{"formula": "Au4AgCu2Sn5", "sg": "P3m1", "case": "Zn substituting for Au (site 2 of 4), 1 in 12", "xc": "DFT-LDA", "remark": "doubtful: it includes the strain energy of another functional's geometry", "substitution energy [eV]": 0.4}
{"formula": "Fe₂MnSi", "sg": "Fm3̄m, cubic", "case": "Lu_Mn, 1 in 8", "xc": "DFT (PBEsol)", "substitution energy [eV]": 0.5}
{"formula": "H₆AlO₄Br", "sg": "C2/c, monoclinic", "case": "Te_Br, 1 in 4", "xc": "HSE06 hybrid DFT", "substitution energy [eV]": 3.0}
{"formula": "Cd₃Mg₃Se₄Te₂", "sg": "P3m1, trigonal", "case": "Bi_Te (next to 4 Cd), 1 in 8", "xc": "r2SCAN+D3(BJ)", "substitution energy [eV]": 1.9}